Calculated properties

- Ba$_{3}$P$_{3}$O$_{10}$Cl in Pca2$_{1}$: MS2 ΔH$_{f}$ -2.80 eV per atom